Computed values

When orthorhombic MnAlF$_{5}$ in Immm, #71 ((100) plane strained biaxially by +0.8%) is calculated with LDA, the maximum local spin moment is 4.561 Bohr magnetons. Experiment gives unstrained MnAlF5 (phase not stated) an ordered moment of 4.05 μB (for Mn, 1.2 K). When tetragonal Cs$_{2}$MoF$_{5}$ in P4/mmm, #123 (ε$_{biax}$ = +1.5% in the (001) plane, all other strains zero) is calculated with PBEsol (remark: not the ground state), the maximum local spin moment is 1.871 Bohr magnetons, the strain energy E$_{s}$ is 1.177 meV per atom and the half-trace of the in-plane stress tensor (compression negative) is 0.537 GPa. When RbCrSe2 in R3m is calculated with revTPSS, the maximum local spin moment is 3.086 Bohr magnetons. We ran HISS on SrIrF6 in R-3 and found that its maximum local spin moment is 0.656 Bohr magnetons. When tetragonal CeCuOS in P4/nmm, #129 is calculated with HSE06, the maximum local spin moment is 0.920 Bohr magnetons. We ran PBEsol on cubic YbNi$_{4}$Zn in F$\bar{4}$3m, #216 (in the YbNi$_{4}$Au lattice) and found that its maximum local spin moment is 0.215 Bohr magnetons. We ran AM05 on monoclinic Cu$_{2}$CrAlO$_{4}$ in C2/m, #12 and found that its maximum local spin moment is 2.533 Bohr magnetons. When orthorhombic MgNiO$_{2}$ in Pmmm, #47 (uniaxial ε_[001] = -4.5%, ε$_{⊥}$ = 0) is calculated with PBEsol+U, the maximum local spin moment is 1.698 Bohr magnetons.